compound	space group	functional	width of the photon-energy range with hyperbolic dispersion [eV]	average interband ε₂ between 800 and 2500 nm
Sr3Mg11	Immm	r²SCAN	0.00	50
Sr2Pd4AgSn3	P-4m2	r²SCAN	0.00	32
La2InGa2	Cmmm	r²SCAN	0.00	31
Sr2RhPdZn	Imm2	r²SCAN	0.00	21
CaMg5Pd2	Immm	r²SCAN	0.00	39
BaIrZn2	Cmcm	r²SCAN	0.00	23
NiPd2Ga8	C2/m	r²SCAN	0.00	56
Au3Sn4	C2/m	r²SCAN	0.00	58
ordered Mg3In0.8Al0.2	P4/mmm	r²SCAN	0.00	45
Sc4CSe3	I4/mmm	r²SCAN	0.00	6.4
Ca2Au2Al	C2/c	r²SCAN	0.00	39
Rh4GaAs	Pmc2_1	r²SCAN	0.00	48
BaAg3Sn	I4mm	r²SCAN	0.00	28
La2CuN2F2	I4/mmm	r²SCAN	0.97	1.1
Ba4O3	R-3m	r2SCAN+rVV10	0.22	8.6
Nb12IrAl3	Pmmm	r²SCAN	0.00	61
Pd3Zn4	R-3m	r²SCAN	0.00	33
Sr3BO5	I4/mcm	r²SCAN	0.00	2.4
LaMg3Ni2	C2/m	r²SCAN	0.00	48
Au4In3Si	Pmm2	r²SCAN	0.00	69
La2Pd3InAl4	P-4m2	r²SCAN	0.00	35
NiSnBi	R-3m	r2SCAN+rVV10	0.00	37
ordered ScMg0.5Zn0.5Ga	P-6m2	r²SCAN	0.00	32
MgNiAl	Imma	r²SCAN	0.00	35